At the harmonic transition-state theory on optB88-vdW//rev-vdW-DF2 level, the reaction Rh(Me-amd)(CO)2* → Rh(CH3NC(CH3)NCH2)(CO)2* + H* on Rh(111) precovered with 23.5 B per nm² (1.57 nm² cell, Me-amd: N,N'-dimethylacetamidinate) (remark: the same calculation in rev-vdW-DF2 missed its lab check on clean surfaces' barriers; the layer has a lower arrangement that the search missed; the surface itself rearranges; the search may have missed a lower arrangement of the layer) shows a log10 of the fraction of gas-phase collisions with the surface that lead to reaction at 300 °C of 0.0.
According to harmonic transition-state theory on rev-vdW-DF2, the reaction Ru(chd)(CO)3* → Ru(chd)(CO)2* + CO* on Ru(10-15) precovered with 11.8 H per nm² (1.69 nm² cell, chd: 1,3-cyclohexadiene) (remark: this method missed its lab check on clean surfaces' barriers; no saddle, as the path falls straight to the products; may be too fast, as any rise to the separated fragments isn't counted) has a log10 γ (reaction probability per gas-phase collision with the surface, no blocking by the layer, 300 °C) of 0.0.
At the harmonic transition-state theory on rev-vdW-DF2 level, the reaction Si2H6* → 2 SiH3* on Ni/Si-terminated NiSi(111) precovered with 1.9 (EtCp) per nm² (1.54 nm² cell) (remark: this method missed its lab check on clean surfaces' barriers; the barrier may be far too high, as the top wasn't joined to the reactant; any barrier to entering the layer is left out; no saddle, as the path falls straight to the products) shows a log10 γ (reaction probability per gas-phase collision with the surface, no blocking by the layer, 300 °C) of -4.3.
At the harmonic transition-state theory on optB88-vdW//rev-vdW-DF2 level, the loss of one H atom from adsorbed HCOOH to the Ir(111) surface, leaving COOH* and H*, at a CO precoverage of 3.9 per nm² (1.03 nm² cell) (remark: the same calculation in rev-vdW-DF2 missed its lab check on clean surfaces' barriers; any barrier to entering the layer is left out) shows a log10 γ (reaction probability per gas-phase collision with the surface, no blocking by the layer, 300 °C) of -5.3.
According to harmonic transition-state theory on r2SCAN+rVV10//rev-vdW-DF2, the reaction AlH3(N(CH3)3)* → AlH2(N(CH3)3)* + H* on Mo(110) precovered with 2.9 (CH3)3CN per nm² (1.75 nm² cell) (remark: the same calculation in rev-vdW-DF2 missed its lab check on clean surfaces' barriers; may be too fast, as any rise to the separated fragments isn't counted) has a log10 γ (reaction probability per gas-phase collision with the surface, no blocking by the layer, 300 °C) of 0.0.
At the harmonic transition-state theory on optB88-vdW//rev-vdW-DF2 level, the dissociation of SiH₃N(CH₃)₂* into N(CH₃)₂* and SiH₃* on the Si-terminated NbSi₂(10-12) slab precovered by CH₃O at 3.9 per nm² (1.53 nm² cell) (remark: the same calculation in rev-vdW-DF2 missed its lab check on clean surfaces' barriers; only an estimate, as no saddle converged; may be too fast, as any rise to the separated fragments isn't counted; further bonds break past the saddle) shows a log10 γ (reaction probability per gas-phase collision with the surface, no blocking by the layer, 300 °C) of 0.0.
At the harmonic transition-state theory on optB88-vdW//rev-vdW-DF2 level, the reaction SiH2Cl2* → SiHCl2* + H* on Si-terminated TaSi2(10-12) precovered with 6.5 I per nm² (1.53 nm² cell) (remark: the same calculation in rev-vdW-DF2 missed its lab check on clean surfaces' barriers; the barrier may be too high, as the path starts above the reactants' lowest state; the layer rearranges into a higher form than its reference, and a lower one may exist; the search may have missed a lower arrangement of the layer) shows a log10 γ (reaction probability per gas-phase collision with the surface, no blocking by the layer, 300 °C) of -24.8.
According to harmonic transition-state theory on r2SCAN+rVV10//rev-vdW-DF2, the dissociation of adsorbed SiH₂I₂ into adsorbed SiHI₂ and H on Cl-covered, Si-terminated tetragonal MoSi₂(112) (8.1 Cl nm⁻²) (1.24 nm² cell) (remark: the same calculation in rev-vdW-DF2 missed its lab check on clean surfaces' barriers; the layer has a lower arrangement that the search missed; the surface itself rearranges; the layer rearranges into a higher form than its reference, and a lower one may exist; may include a further rebuilding of the surface) has a log10 γ (reaction probability per gas-phase collision with the surface, no blocking by the layer, 300 °C) of -21.5.
At the harmonic transition-state theory on optB88-vdW//rev-vdW-DF2 level, the reaction CoCp2* → Co(cyclo[CCHCHCHCH])(Cp)* + H* on Co/Si-terminated CoSi(100) precovered with 1.9 (Cp) per nm² (1.56 nm² cell) (remark: the same calculation in rev-vdW-DF2 missed its lab check on clean surfaces' barriers; any barrier to entering the layer is left out; may be too fast, as any rise to the separated fragments isn't counted) shows a log10 γ (reaction probability per gas-phase collision with the surface, no blocking by the layer, 300 °C) of 0.0.
At the harmonic transition-state theory on RPBE//rev-vdW-DF2 level, the dissociation of adsorbed SiCl₄ into adsorbed SiCl₃ and Cl on N-covered, Si-terminated tetragonal WSi₂(112) (7.2 N nm⁻²) (1.24 nm² cell) (remark: the barrier may be too high, as the path starts above the reactants' lowest state; the saddle has no imaginary mode on a rigid slab; the surface itself rearranges; the layer rearranges into a higher form than its reference, and a lower one may exist) shows a log10 γ (reaction probability per gas-phase collision with the surface, no blocking by the layer, 300 °C) of -20.9.
At the harmonic transition-state theory on RPBE//rev-vdW-DF2 level, Si₂H₆* → SiH₃SiH₂* + H* over Si-terminated CoSi₂(111) in the presence of 1.8 PF₃ per nm² (1.12 nm² cell) (remark: the barrier may be far too high, as the top wasn't joined to the reactant; any barrier to entering the layer is left out; no saddle, as the path falls straight to the products) shows a log10 γ (reaction probability per gas-phase collision with the surface, no blocking by the layer, 300 °C) of -9.2.
At the harmonic transition-state theory on RPBE//rev-vdW-DF2 level, the reaction SiHCl3* → SiCl3* + H* on Si-terminated PtSi(011) (axes b < a < c) precovered with 3.8 CH3 per nm² (1.58 nm² cell) (remark: may be too fast, as any rise to the separated fragments isn't counted) shows a log10 γ (reaction probability per gas-phase collision with the surface, no blocking by the layer, 300 °C) of -8.3.
At the harmonic transition-state theory on RPBE//rev-vdW-DF2 level, the reaction Ru(dmbd)(CO)3* → Ru(CO)3* + dmbd* on Al-terminated RuAl(100) precovered with 6.2 CH3 per nm² (1.61 nm² cell, dmbd: 2,3-dimethylbutadiene) (remark: a lower path may have been missed; DFT didn't follow the whole path; may be too fast, as any rise to the separated fragments isn't counted) shows a log10 γ (reaction probability per gas-phase collision with the surface, no blocking by the layer, 300 °C) of -31.8.
According to harmonic transition-state theory on RPBE//rev-vdW-DF2, the reaction Al(CH3)3* → Al(CH3)2* + CH3* on Al-terminated Al3Ti(110) precovered with 3.6 N(CH3)2 per nm² (1.4 nm² cell) (remark: the layer rearranges into a higher form than its reference, and a lower one may exist; the barrier may be far too high, as the top wasn't joined to the reactant; no saddle, as the path falls straight to the products; further bonds break past the saddle) has a log10 γ (reaction probability per gas-phase collision with the surface, no blocking by the layer, 300 °C) of -23.7.
At the harmonic transition-state theory on optB88-vdW//rev-vdW-DF2 level, the reaction Al(CH3)2Cl* → Al(CH3)Cl* + CH3* on Al-terminated γ-TiAl(110) precovered with 17.5 F per nm² (1.37 nm² cell) (remark: the same calculation in rev-vdW-DF2 missed its lab check on clean surfaces' barriers; the layer has a lower arrangement that the search missed; the barrier may be too high, as the path starts above the reactants' lowest state; the surface itself rearranges; the search may have missed a lower arrangement of the layer; may include a further rebuilding of the surface; any barrier to entering the layer is left out; DFT didn't follow the whole path; may be too fast, as any rise to the separated fragments isn't counted) shows a log10 γ (reaction probability per gas-phase collision with the surface, no blocking by the layer, 300 °C) of -2.6.
At the harmonic transition-state theory on optB88-vdW//rev-vdW-DF2 level, the reaction Rh(CH2CHCH2)(CO)2* → Rh(CH2CHCH2)(CO)* + CO* on Si-terminated MnP-type RhSi(011) (axes b < a < c) precovered with 3.8 CH2CHCH2 per nm² (1.58 nm² cell) (remark: the same calculation in rev-vdW-DF2 missed its lab check on clean surfaces' barriers; the layer has a lower arrangement that the search missed; the layer rearranges into a higher form than its reference, and a lower one may exist; any barrier to entering the layer is left out; may be too fast, as any rise to the separated fragments isn't counted) shows a log10 γ (reaction probability per gas-phase collision with the surface, no blocking by the layer, 300 °C) of 0.0.